Cd(OH)Cl·4H₂O (space group No. 1) was studied in PBE0, where its PBE0 band gap equals 5.68 eV.

Ba₃SiO₄Te (space group No. 156) was studied in DFT (PBE), where its atomic volume equals 24.3 Å³/atom.

Y₂LiRbTe₄ (space group No. 166) was studied in r2SCAN meta-GGA, where its magnetization M equals 0.00 μB/atom.

GaNiY (space group No. 62) was studied in r2SCAN meta-GGA, where its computed VBM–CBM gap equals 0.00 eV.

Be₂KH₅ (space group No. 5) was studied in HSE06 hybrid DFT, where its computed minimum direct band gap equals 6.68 eV, its D_calc equals 1.15 g/cm3 and its formation energy ΔEcp relative to the most competing phases equals -5 meV/atom.

Within r²SCAN+rVV10, Pb₃P₂S₈ (space group No. 198) is found to have a magnetization M of 0.00 μB/atom.

Within HSEsol, Cd₂RaAs₂ (space group No. 139) is found to have a computed VBM–CBM gap of 0.48 eV.

MnTi₂Si₂ (space group No. 12) was studied in r2SCAN meta-GGA, where its highest magnetic moment on any atom equals 2.20 μ_B, its μ0M equals 0.00 T, its magnitude of the spin polarization at the Fermi level equals 0.0 % and its energy change from FM to the most stable non-FM ordering equals -8 meV per magnetic atom.

KSbB₂O₆ (space group No. 9) was studied in HSE06 hybrid DFT, where its computed minimum direct band gap equals 5.29 eV, its D_calc equals 3.69 g/cm3 and its formation energy ΔEcp relative to the most competing phases equals -12 meV/atom.

KBaGaTe5 (space group I4/mcm) was studied in r²SCAN+rVV10, where its D_calc equals 5.41 g/cm3, its formation energy ΔEcp relative to the most competing phases equals 17 meV/atom and its cohesive energy equals 3.28 eV/atom.

Within r2SCAN meta-GGA, BeLiPO₄ (space group No. 7) is found to have a D_calc of 2.69 g/cm3 and a cohesive energy of 5.57 eV/atom.

Within r2SCAN meta-GGA, Ni(OH)3·H2O (space group Pc) is found to have an enthalpy of formation of -1.00 eV/atom.